Simulation summary

CaWSe2O2 [I41]
functional: M08-HX
theoretical VBM–CBM gap: 3.44 eV

CsRb5C2O6F2 [Pm]
functional: r²SCAN
E_form: -2.12 eV atom⁻¹

VCu2Zn [P4/mmm]
functional: HSE03
theoretical VBM–CBM gap: 0.00 eV

Cs2VI3F [Immm], +1% [010] uniaxial strain
functional: PET-OMat-S (machine-learned potential)
remark: without LO-TO splitting
top zone-centre optical mode: 277 cm⁻¹

InGa2Se2 [R3m]
functional: LDA
lowest optical phonon frequency at Γ (imaginary shown as negative): 75.34 cm⁻¹

CsGaTe2 [P-1]
functional: PET-OMAD-S (machine-learned potential)
remark: doubtful
bulk modulus B0: 11 GPa

dolomite-type BaB2SnO6, -1% (0001) biaxial strain
functional: r²SCAN
theoretical minimum direct energy gap: 4.920 eV

TiNi2Cu [P4/mmm]
functional: r²SCAN
atomic volume: 12.0 Å³/atom